Calculated properties

According to DD-RSH-CAM, Rh on Y's site in YAl3N4 (space group Cm) (an ordered alloy) has a distance between Rh and its nearest neighbor N in the 0 charge state of 1.96 Å, an off-center displacement of Rh (charge state 0) of 0.05 Å, a distance between Rh and its nearest neighbor N in the -1 charge state of 2.11 Å, an off-center displacement of Rh (charge state -1) of 0.12 Å, a distance between Rh and its nearest neighbor N in the -2 charge state of 2.09 Å and an off-center displacement of Rh (charge state -2) of 0.34 Å. According to DD-RSH-CAM, a Rh-on-C substitution in orthorhombic silicon carbodiimide nitride (space group Aea2) has a distance between Rh and its nearest neighbor N in the +1 charge state of 1.76 Å, an off-center displacement of Rh (charge state +1) of 1.28 Å, a distance between Rh and its nearest neighbor N in the 0 charge state of 1.75 Å, an off-center displacement of Rh (charge state 0) of 1.16 Å, a distance between Rh and its nearest neighbor N in the -1 charge state of 1.75 Å and an off-center displacement of Rh (charge state -1) of 1.28 Å.